Within r²SCAN+rVV10, HexSH adsorbed on bare RuO2(110) (coverage 0.85 per nm², intact) (remark: the slab's magnetism is unchecked; the slab's magnetism is probably much exaggerated; at best metastable, as a reacted form is lower in r2SCAN+rVV10) is found to have a shortest bond from adsorbate S to surface Ru of 2.44 Å, a shortest bond from adsorbate H to surface Ru of 2.01 Å, a shortest hydrogen bond (S-H···O, from the adsorbate's H to the acceptor) of 2.23 Å, a largest change in C-H bond length on adsorption of 0.020 Å, a largest change in S-C bond length on adsorption of 0.011 Å and a largest change in C-C bond length on adsorption of 0.010 Å.
Within r²SCAN+rVV10, BuSH adsorbed on bare Ru(0001) (molecularly adsorbed at 0.99 per nm²) (remark: at best metastable, as a reacted form is lower in r2SCAN+rVV10) is found to have a shortest bond from adsorbate S to surface Ru of 2.30 Å, a largest change in S-C bond length on adsorption of 0.029 Å and a largest change in S-H bond length on adsorption of 0.018 Å.